Compound; Case; Method; Remark; Result
decomposition of *COH to *OH and *C over PtSi(011) with Si termination (axis convention b < a < c); -; optB88-vdW//rev-vdW-DF2; "the same calculation in rev-vdW-DF2 missed its lab check; the surface itself rearranges"; intrinsic activation energy of the surface step, from the adsorbed reactant 1.48 eV
loss of neutral NO on electron ionization of gas-phase W(NO) to leave W⁺ and 2 free electrons; -; r2SCAN-D4//ωB97X-D3(BJ); "not checked against measurements; a ground state's spin is unsure"; E_th (thermochemical, 0 K) 11.28 eV
hexagonal GaN; substitutional cadmium on the gallium site, overall spin moment 1 μB when the defect charge is 0, 0 μB when it is -1; HSE06 hybrid DFT; such values missed their lab check; "effective phonon energy ħΩ in charge state 0, along the 0/-1 configuration coordinate 31 meV; E(q = -1, R_eq of q = 0) − E(q = -1, R_eq of q = -1) 0.43 eV; electron–phonon coupling strength (Huang–Rhys factor) in charge state -1, from the geometry of charge state 0 8.9; effective phonon energy ħΩ in charge state -1, along the 0/-1 configuration coordinate 39 meV; full width at half maximum of the emission band at 0 K for electron capture at charge 0 0.38 eV"
a shorted capacitor of wurtzite Al0.67Sc0.33N (0001) between Pt(111) electrodes; 8 cation planes thick, ordered alloy with zigzag chains of the rarer cation, fcc Pt strained to fit the film, abrupt single-domain model, with Al in place of all the outermost cations at its top interface, polarized away from the top interface; TASK on r2SCAN+rVV10 geometries; not checked against measurements; out-of-plane electric field in the film (negative when opposite to the polarization) 1.3 MV/cm
polar orthorhombic (space group No. 29, Pca2_1) HfO2 containing Mo on 6.25% of cation sites and compensating cation-site vacancies on 3.12% of cation sites; zero stress, single Hf29Mo2O64 SQS, lowest-energy unconstrained switching path found, 32 f.u. reversed; HSE06 on r2SCAN+rVV10 geometries; the saddle is unconfirmed; calculated band gap (at the transition state) 3.48 eV
amorphous SiO2 surface with 4.1 OH nm⁻²; etch step (*O)3SiF + HF(g) + H2O(g) → (*O)2SiF2 + *OH + H2O(g) (HF breaking the Si-O back bond, with H2O as the proton's relay), bonded neighbors of one Si in the initial state: F (1.59 Å), O (1.60 Å), O (1.62 Å), O (1.63 Å), lateral cell area 1.45 nm²; r2SCAN+rVV10; "this method missed its lab check on barriers; a higher saddle may lie on the way; one patch of a glass that a learned potential made; one site of one small amorphous model; the reference surface relaxed to a lower form; the surface is metastable, as it has a lower form"; "energy barrier from the adsorbed state 0.65 eV; ΔE_TS (relative to the separated reactants) -0.70 eV; reverse activation energy from the adsorbed products 1.06 eV"
gas-phase dissociative ionization e⁻ + TiCl3(OMe) → TiCl3 + OCH3⁺ (rearranged) + 2 e⁻; -; ωB97M-V//ωB97X-D3(BJ); "not checked against measurements; unsure, as CCSD(T) disagrees"; E_th (thermochemical, 0 K) 10.99 eV
niobium-doped 2H-WS2 (P63/mmc) at a doping concentration of 2.3×10²¹ cm⁻³ (12.5% of W sites); layered crystal in bulk form, neutral dopant superlattice, r2SCAN+rVV10 cell parameters of the undoped host, SOC excluded; r2SCAN on r2SCAN+rVV10 geometries; the same calculation in HSE06 missed its lab check; "conductivity effective mass of the undoped host with the same number of holes in the rigid-band model 0.852 mₑ; unscreened Drude plasma frequency of the pure host with equivalent rigid-band hole doping 1.93 eV"
free-standing InSe monolayer with I at the Se site; -; r2SCAN+rVV10; "a shallow level, mostly set by the cell's size; depends on the cell's size; such values missed their lab check"; "trap level E_t − E_v (0/+1) 1.71 eV; trap depth E_c − E_t (0/+1) 0.36 eV; position of the +1/0 defect transition level relative to E_vac -4.56 eV"
the gas-phase dissociation Ir(acac)(C2H4) → Ir(acac) + C2H4; acac: acetylacetonato; ωB97M-V//ωB97X-D3(BJ); not checked against measurements; bond dissociation energy at 0 K 2.47 eV
amorphous Si28B24N54C8H10 cell representing SiBCN with 8 at.% H; reaction B-N + NH3 → B-NH2 + H-N of one molecule with one B-N bond, at one 1.46 Å bond selected for its low-energy transition state, attacked B coordinated to 1 N and 2 C, leaving N to 1 B and 2 Si at 98° and 130° to that bond; r2SCAN+rVV10; "not checked against measurements; the glass is a bond-switching model; this glass's gap and easiest reactions may be those of defects"; relative energy ΔE of the reactant complex (free gas + empty glass = 0) -1.33 eV
loss of one H atom from adsorbed CH3C to the surface, forming CH2C* and H*, on Si-terminated MoSi2(112) in the tetragonal phase; -; harmonic transition-state theory on r2SCAN+rVV10//rev-vdW-DF2; "the same calculation in rev-vdW-DF2 missed its lab check on barriers; the surface itself rearranges"; log10 of the reverse rate constant in s⁻¹ at 300 °C, per site at unit coverages 2.4